First-principles data

At the r²SCAN molecular dynamics level, the recoil ejection of WO from the surface of pristine W(110) after an uptake of 4.7 O atoms nm⁻² (WO incl. shared ligands, outward surface-normal recoil of 16.07 eV (one trajectory), 10 W-W, 1 W-O, 2 O-W surface bonds, W 1.15 Å below the top atom, 0.85 nm² cell, 0 K, fragment: kicked atoms plus attached ligands, detached ones removed) shows a restoring force on the departing fragment at 133.54 fs of 0.66 eV/Å, a restoring force on the departing fragment at 166.64 fs of 2.44 eV/Å and a restoring force on the departing fragment at 207.06 fs of 1.54 eV/Å. According to r²SCAN molecular dynamics, the recoil ejection of AlF from the surface of fluorinated α-Al2O3(0001), with 15.3 bridging F per nm², then modified (O replaced by 2 F: 4.4 per nm²) (kick along the outward normal to the group AlF as a whole with ligands that it shared with its neighbours, which has 5 Al-F and 1 F-Al bonds to the surface and whose Al lies 1.17 Å below the highest atom, 1.37 nm² cell at 0 K, one trajectory after a recoil of 10.09 eV, the departing fragment being the kicked atoms with any ligands that hung on them, less any that have broken away) has a restoring force on the departing fragment at 109.63 fs of 0.53 eV/Å, a restoring force on the departing fragment at 137.94 fs of 1.68 eV/Å and a restoring force on the departing fragment at 173.94 fs of 2.17 eV/Å. According to r²SCAN molecular dynamics, the recoil ejection of HfCl from the surface of aminated monoclinic HfO2(001), with 3.8 bridging NH2 and 3.8 bridging OH per nm², then modified (NH2 replaced by Cl: 0.9 per nm²) (17.14 eV kick of the HfCl group as a whole away from the surface along its normal, attached through 5 Hf-O bonds, Hf 2.54 Å below the topmost atom, 1.06 nm² cell at 0 K, one trajectory, fragment = kicked atoms with any co-departing ligands, minus dropped ones) (remark: may be off, as the trajectory didn't conserve energy well) has a restoring force on the departing fragment at 13.3 fs of 4.54 eV/Å, a restoring force on the departing fragment at 26.8 fs of 4.75 eV/Å, a restoring force on the departing fragment at 43.3 fs of 3.68 eV/Å, a restoring force on the departing fragment at 58.3 fs of 3.84 eV/Å, a restoring force on the departing fragment at 77.8 fs of 4.02 eV/Å and a restoring force on the departing fragment at 97.3 fs of 0.06 eV/Å. According to r²SCAN molecular dynamics, the recoil ejection of Zn from the surface of rearranged amorphous InGaZnO<sub>4</sub> with OH, then modified by adding 3.4 HF per nm² (kick along the outward normal to the Zn atom, which has 3 Zn-O and 1 Zn-F bonds to the surface and lies 1.29 Å below the highest atom, 1.16 nm² cell at 0 K, one trajectory after a recoil of 10.38 eV, the departing fragment being the kicked atoms with any ligands that hung on them, less any that have broken away) (remark: may be off, as the trajectory didn't conserve energy well; a learned potential made the glass) has a restoring force on the departing fragment at 194.8 fs of -2.81 eV/Å, a restoring force on the departing fragment at 221.8 fs of 2.56 eV/Å, a restoring force on the departing fragment at 251.83 fs of -0.60 eV/Å and a restoring force on the departing fragment at 285.1 fs of 2.04 eV/Å.